Computed values

Within r²SCAN, tetragonal NiPt5Bi in P4/mmm, #123 is found to have a sizes of spin moments (with spin-orbit coupling, Ni) of 1.20 μB and a sizes of spin moments (with spin-orbit coupling, Pt) of 0.11 μB. rhombohedral Rb2CoTe3O12 in R-3m, #166 was studied in r²SCAN, where its sizes of spin moments (with spin-orbit coupling, Co) equals 0.80 μB. RbAgOsCl6 in P1 was studied in r²SCAN+rVV10, where its sizes of spin moments (with spin-orbit coupling, Os) equals 1.04 μB. Within r²SCAN, trigonal KTlIrF6 in P-31c, #163 is found to have a sizes of spin moments (with spin-orbit coupling, Ir) of 0.03 μB. BiCrS2 in P2/c was studied in r²SCAN, where its sizes of spin moments (with spin-orbit coupling, Cr) equals 2.74 μB. Within r²SCAN+rVV10, RbNaIrCl6 in P312 is found to have a sizes of spin moments (with spin-orbit coupling, Ir) of 0.09 μB. tetragonal Cs2NiI4 in P4/mmm, #123 was studied in r²SCAN+U+rVV10, where its sizes of spin moments (with spin-orbit coupling, Ni) equals 1.58 μB. Within r²SCAN+U, trigonal LaCoIrO6 in P312, #149 is found to have a sizes of spin moments (with spin-orbit coupling, Ir) of 0.99 μB and a sizes of spin moments (with spin-orbit coupling, O) of 0.17 μB. monoclinic CaY2IrO6 in P2_1/c, #14 was studied in r²SCAN, where its sizes of spin moments (with spin-orbit coupling, Ir) equals 0.06 μB. KLiIrCl6 in P-31c was studied in r²SCAN+rVV10, where its sizes of spin moments (with spin-orbit coupling, Ir) equals 0.06 μB and its net spin moment (with spin-orbit coupling) equals 0.12 μB per formula unit. rhombohedral Ca2BiIrO6 in R-3, #148 was studied in r²SCAN, where its sizes of spin moments (with spin-orbit coupling, Ir) equals 0.46 μB. Within r²SCAN, monoclinic Ba3ZnIrO6 in C2/c, #15 is found to have a sizes of spin moments (with spin-orbit coupling, Ir) of 0.20 μB and a net spin moment (with spin-orbit coupling) of 0.41 μB per formula unit. Within r²SCAN+rVV10, monoclinic IrSe2Br12 in C2/m, #12 is found to have a sizes of spin moments (with spin-orbit coupling, Ir) of 0.04 μB and a net spin moment (with spin-orbit coupling) of 0.10 μB per formula unit. rhombohedral lithium hexachloroiridate(IV) in R-3, #148 was studied in r²SCAN+rVV10, where its sizes of spin moments (with spin-orbit coupling, Ir) equals 0.07 μB and its net spin moment (with spin-orbit coupling) equals 0.13 μB per formula unit. monoclinic PbCuIrO5 in C2/m, #12 was studied in r²SCAN+U, where its sizes of spin moments (with spin-orbit coupling, Cu) equals 0.59 μB and its net spin moment (with spin-orbit coupling) equals 0.86 μB per formula unit. RbIrO3 in Cmcm was studied in r²SCAN, where its sizes of spin moments (with spin-orbit coupling, Ir) equals 0.31 μB.